First-principles data

Within r²SCAN+rVV10, K₄ThPu₃S₈ (space group R3̄m, no. 166) is found to have an average net Bader charge per K atom of 0.80 e, an average net Bader charge per Th atom of 2.33 e, an average net Bader charge per Pu atom of 1.73 e and an average net Bader charge per S atom of -1.34 e.
Na₂SrOsCl₈ (space group P2/m, no. 10) was studied in r²SCAN+rVV10, where its average net Bader charge per Na atom equals 0.89 e, its average net Bader charge per Sr atom equals 1.64 e, its average net Bader charge per Os atom equals 1.54 e and its average net Bader charge per Cl atom equals -0.62 e.
Within DFT (r2SCAN), Ni₄GaAl₃ (space group P4/mmm, no. 123) is found to have an average net Bader charge per Ni atom of -1.48 e, an average net Bader charge per Ga atom of 0.28 e and an average net Bader charge per Al atom of 1.88 e.
orthorhombic perovskite SmRhO₃ was studied in DFT (r2SCAN), where its average net Bader charge per Sm atom equals 2.21 e, its average net Bader charge per Rh atom equals 1.30 e and its average net Bader charge per O atom equals -1.17 e.
Within DFT (r2SCAN), Zr₄PdPt (space group P4/mcc, no. 124) is found to have an average net Bader charge per Zr atom of 0.89 e, an average net Bader charge per Pd atom of -1.63 e and an average net Bader charge per Pt atom of -1.95 e.
ZnO (zinc(II) oxide) (space group P3m1, no. 156) was studied in DFT (r2SCAN), where its average net Bader charge per Zn atom equals 1.28 e and its average net Bader charge per O atom equals -1.28 e.
Within DFT (r2SCAN), V₂Ir₃Ga (space group P4/mmm, no. 123) is found to have an average net Bader charge per V atom of 1.26 e, an average net Bader charge per Ir atom of -1.09 e and an average net Bader charge per Ga atom of 0.75 e.
Within DFT (r2SCAN), CaLaNi₁₇ (space group R3m, no. 160) is found to have an average net Bader charge per Ca atom of 1.37 e, an average net Bader charge per La atom of 1.48 e and an average net Bader charge per Ni atom of -0.17 e.
Within DFT (r2SCAN), La6IrO12 (space group R-3) is found to have an average net Bader charge per La atom of 2.13 e, an average net Bader charge per Ir atom of 2.28 e and an average net Bader charge per O atom of -1.26 e.
Within r²SCAN+U, SrCaMnTiO6 (space group Pma2) is found to have an average net Bader charge per Sr atom of 1.61 e, an average net Bader charge per Ca atom of 1.62 e, an average net Bader charge per Mn atom of 2.02 e, an average net Bader charge per Ti atom of 2.38 e and an average net Bader charge per O atom of -1.27 e.
C₁₂H₁₄CdCl₂N₂ (space group P2₁/c, no. 14) was studied in r²SCAN+rVV10, where its average net Bader charge per N atom equals -1.33 e, its average net Bader charge per H atom equals 0.06 e, its average net Bader charge per Cd atom equals 1.23 e, its average net Bader charge per C atom equals 0.16 e and its average net Bader charge per Cl atom equals -0.69 e.
Within DFT (r2SCAN), Ca₂Pd₃PtAs₄ (space group P4̄m2, no. 115) is found to have an average net Bader charge per Ca atom of 1.47 e, an average net Bader charge per Pd atom of -0.42 e, an average net Bader charge per Pt atom of -0.68 e and an average net Bader charge per As atom of -0.25 e.